Simulation summary

HfZrGe2O8 (space group C2), gallium incorporated on the germanium sublattice (site 1 of 2), site fraction 1/4; PET-OMat-S (machine-learned potential); substitution energy 1.4 eV
Be2SiGeAs4 (space group I-4), aluminum incorporated on the silicon sublattice, site fraction 1/5; GGA-PBE; substitution energy -0.1 eV
Ga3AsSb2 (space group I-4m2), Si substituting for As, 1 in 5; GGA-PBEsol; substitution energy 1.1 eV
TiMoCN (space group P3m1), F substituting for C (site 2 of 2), 1 in 8; PET-MAD-S 1.6 (machine-learned potential); substitution energy -2.7 eV
LiMg3Ag4 (space group Im-3m), manganese incorporated on the lithium sublattice, site fraction 1/4; SevenNet-0 (machine-learned potential); substitution energy 1.0 eV
titanium disulfide (TiS2), iodine incorporated on the sulfur sublattice in a sheet, site fraction 1/24; GGA-PBE; substitution energy 0.1 eV
InGaAl2O6 (space group R3), Si substituting for Al (site 2 of 2), 1 in 8; PET-OMat-S (machine-learned potential); substitution energy 2.0 eV
manganese silicon nitride (MnSiN2) (space group Pna21), gallium incorporated on the silicon sublattice, site fraction 1/8; PET-OMat-S (machine-learned potential); substitution energy 1.9 eV
PbGeSi14 (space group P-42m), aluminum incorporated on the silicon sublattice (site 5 of 5), site fraction 1/28; PET-OMat-S (machine-learned potential); substitution energy 0.3 eV
Ge3Si3C2 (space group R3m), gallium incorporated on the silicon sublattice (next to 3 C and 1 Si), site fraction 1/12; GGA-PBE; substitution energy -0.7 eV
wurtzite cadmium sulfide (space group P63mc), antimony incorporated on the sulfur sublattice, site fraction 1/18; MACE-MPA-0 (machine-learned potential); substitution energy 1.9 eV
NbWMo2S8 (space group Pmm2), arsenic incorporated on the sulfur sublattice (next to 1 Mo and 2 Nb), site fraction 1/16; r2SCAN+rVV10 (remark: doubtful: it includes the strain energy of another functional's geometry); substitution energy 2.4 eV
TiNbRu4Al2 (space group R-3m), tin incorporated on the niobium sublattice, site fraction 1/4; r²SCAN; substitution energy 1.2 eV
RuIr3O8 (space group Cmmm), tantalum incorporated on the iridium sublattice (site 1 of 2), site fraction 1/6; GGA-PBE; substitution energy -5.9 eV
ZrWSe2Te2 (space group P3m1), V substituting for Zr, 1 in 4; PET-OMat-S (machine-learned potential) (remark: doubtful: it includes the strain energy of another functional's geometry); substitution energy 1.2 eV
cubic zirconium carbide, oxygen incorporated on the carbon sublattice, site fraction 1/16; rVV10 (remark: doubtful: it includes the strain energy of another functional's geometry); substitution energy -4.7 eV
TaMoS2Se2 (space group P-6m2), Fe substituting for Ta, 1 in 4; rev-vdW-DF2; substitution energy 1.8 eV
LiC (space group Immm), B substituting for C, under -1.5% of biaxial strain in the (100) plane, 1 in 16; PET-OMat-S (machine-learned potential); substitution energy 2.3 eV
Ti3Nb2N5 (space group C2/m), carbon incorporated on the nitrogen sublattice (site 3 of 3), site fraction 1/15; SevenNet-l3i5 (machine-learned potential); substitution energy 1.2 eV
SrPtAs (space group P63/mmc), Ga substituting for As, 1 in 8; PET-MAD-S 1.6 (machine-learned potential); substitution energy 0.6 eV
CuGaSSe (space group Cc), chlorine incorporated on the sulfur sublattice, doped at 1 in 8, biaxially strained by +0.75% in the (001) plane (tetragonal {001}); GGA-PBE; substitution energy 1.1 eV
211 MAX phase Ti2AlC, gallium incorporated on the aluminum sublattice, site fraction 1/8; GGA-PBEsol (remark: doubtful: it includes the strain energy of another functional's geometry); substitution energy -0.2 eV
BC2N (space group Pmm2), selenium incorporated on the boron sublattice, site fraction 1/8; GGA-PBEsol; substitution energy 12.6 eV
Ni3S4 (space group I41/amd), Ga substituting for Ni (6-fold site), 1 in 12; PET-OMat-S (machine-learned potential); substitution energy 0.0 eV
Ag5HgSn2 (space group Pm), arsenic incorporated on the tin sublattice (site 1 of 2), site fraction 1/8; GGA-PBEsol; substitution energy 0.5 eV
Ga2AlAs3 (space group Cm), zinc incorporated on the gallium sublattice, site fraction 1/10; PBE+D3(BJ) (remark: doubtful: it includes the strain energy of another functional's geometry); substitution energy 0.8 eV
ScBi2GaO6 (space group R3), Pb substituting for Bi (site 1 of 2), 1 in 8; MACE-MPA-0+D3(BJ) (machine-learned potential); substitution energy 0.7 eV
ZrCuSiAs (space group P4/nmm), tantalum incorporated on the zirconium sublattice, site fraction 1/8; WC (remark: doubtful: it includes the strain energy of another functional's geometry); substitution energy 1.6 eV
In3GaSe3S (space group P3m1), cadmium incorporated on the gallium sublattice, (0001) biaxial strain ε∥ = -1.6% (ordered-cell indexing), 1 of 4 sublattice sites; PET-OMat-S+D3(BJ) (machine-learned potential); substitution energy 0.7 eV
In3GaTe2Se2 (space group P3m1), As substituting for Te (next to 3 Ga), 1 in 8; PBE+D3(BJ); substitution energy 0.7 eV
MgZn2-type HfAl2, zirconium incorporated on the hafnium sublattice, site fraction 1/12; GGA-PBEsol; substitution energy -0.3 eV
ThAu2Al2 (space group Cmme), Cd substituting for Au (5-fold site), 1 in 12; AM05 (remark: doubtful: it includes the strain energy of another functional's geometry); substitution energy 1.6 eV